First-principles data

We ran r2SCAN+rVV10 on TaAgSb2S6 [P2_1, No. 4] and found that its calculated electronic band gap is 0.97 eV. We ran r²SCAN on Sn2Si [C222_1, No. 20] and found that its net spin moment is 0.00 μB/atom. When Cu2SrBa3Se4 [P2_1/m, No. 11] is calculated with r²SCAN, the calculated electronic band gap is 0.00 eV. We ran HSE06 on Al4AcLa3O12 [Cmmm, No. 65] and found that its net spin moment is 0.00 μB/atom. When AlFe2O4 [Imma, No. 74] (transition: Néel) is calculated with HSE06 fit to orders, the paramagnetic Curie temperature θp by energy-mapping analysis with HSE06 is 191 K. When a (10-10) slab of CrLiO3 [R3c, No. 161] is calculated with r²SCAN, the surface formation energy is 0.21 J/m2. When FeHgSn2 [P-3m1] is calculated with r²SCAN, the ρ_calc is 9.00 g/cc, the decomposition energy (negative if stable) is 99 meV/atom, the crystal binding energy relative to isolated atoms is 2.81 eV atom⁻¹ and the total DOS at the Fermi energy is 0.37 per eV per atom. When IrY2Se5 [R-3m, No. 166] is calculated with r2SCAN+rVV10, the ρ_calc is 6.24 g/cc, the decomposition energy (negative if stable) is 190 meV/atom, the crystal binding energy relative to isolated atoms is 5.06 eV atom⁻¹ and the total DOS at the Fermi energy is 0.39 per eV per atom. When NaTiHg [Pmm2] is calculated with r²SCAN, the E_f is -0.13 eV atom⁻¹. We ran r²SCAN on a (1 1 1) slab of Ca3GeS2 [Cmcm, No. 63] and found that its workfunction is 2.72 eV. We ran the learned potential PET-MAD, at its own relaxed structure and not DFT's on MoGa2O6 [P-1, No. 2] and found that its V0 (MLIP-relaxed structure) is 11.59 Å³/atom, its MLFF-predicted E_form after MLFF relaxation is -2.022 eV atom⁻¹ and its machine-learned force field energy above the hull of competing phases at MLFF-optimised geometries is 57 meV/atom. When CuPd2Ni [P4/mmm, No. 123] is calculated with r²SCAN, the ρ_calc is 10.63 g/cc, the decomposition energy (negative if stable) is 43 meV/atom, the crystal binding energy relative to isolated atoms is 4.21 eV atom⁻¹ and the total DOS at the Fermi energy is 0.67 per eV per atom. When Al2BN3 [Pm, No. 6] is calculated with r²SCAN, the net spin moment is 0.00 μB/atom. We ran r2SCAN+U on VGaCoO4 [Imma, No. 74] and found that its volume is 10.6 Å³/atom. When PtO2 [Pbcn] (no spin) is calculated with r²SCAN, the volume is 10.7 Å³/atom. We ran r2SCAN+U on AlCo2LaO5 [P1, No. 1] and found that its maximum local magnetic moment is 2.59 μB, its magnetisation μ0M is 0.00 T and its energetic preference for ferromagnetism over the lowest-lying alternative ordering is -39 meV per magnetic atom.